First-principles data

PBEsol run on NaCdP in F-43m, cubic (remark: doubtful) finished: lowest q = 0 optical phonon frequency ν_opt (minus sign if imaginary) = 161.2 1/cm
MACE-MPA-0 (machine-learned potential) run on MgMnP in P4/nmm, tetragonal finished: mean atomic volume = 14.4 Å3/atom
mBEEF run on Y3Au2Ga in P4/mmm, tetragonal finished: mean atomic volume = 23.0 Å3/atom
PET-MAD-S 1.6 (machine-learned potential) run on CaLaCuGa in F-43m, cubic finished: aggregate compressional wave velocity V_P = 3.819 km/s, polycrystalline shear wave velocity = 2.092 km/s, elastic Debye temperature θ_D = 239.6 K
RPA@PBEsol run on NiAs-type chromium(II) selenide (remark: not the ground state; doubtful: it includes the strain energy of another functional's geometry) finished: formation energy = -0.49 eV/atom
HSE12 run on Ag2CdSiSSe3 in Cm, monoclinic finished: compression modulus = 54 GPa
HSE06 run on BaPbTi3O8 in Cm, monoclinic finished: formation energy = -2.89 eV/atom
rMS-RPBEl run on wurtzite gallium nitride in P63mc, hexagonal, -1.2% uniaxial strain along [11-20] finished: ΔE vs. the undeformed cell = 1.324 meV per atom, uniaxial stress (tension positive) = -2.974 GPa
PET-OMAD-S (machine-learned potential) run on Ta3VC2 in Pm, monoclinic finished: mean atomic volume = 12.9 Å3/atom
r²SCAN run on In3AlN4 in P-43m finished: mean atomic volume = 14.1 Å3/atom
LDA run on Cu2CdSiSe4 in I-42m, tetragonal finished: mean atomic volume = 21.5 Å3/atom
B1WC run on CdZn3Se3Te in P3m1, trigonal, +1.5% uniaxial strain along [11-20], other dimensions held finished: calculated E_g = 0.64 eV
r²SCAN run on yttrium(III) selenide (Y2Se3) in C2/m, monoclinic, +1.5% biaxial strain in the (001) plane (remark: without LO-TO splitting) finished: highest phonon wavenumber at q = 0 (without LO–TO splitting) = 220 1/cm
AM05 run on Ni5SiAs in P4/mmm, tetragonal, on the lattice of Ni5GaAs finished: electronic density of states near the Fermi level (within about 0.2 eV) = 0.613 states/eV per atom
SG4 run on La3Zn2Sn in P4/mmm, tetragonal, on the lattice of La3Zn2Al finished: calculated E_g = 0.00 eV
HSE06 run on WFe in Cmmm, orthorhombic finished: lowest q = 0 optical phonon frequency ν_opt (minus sign if imaginary) = -32.51 1/cm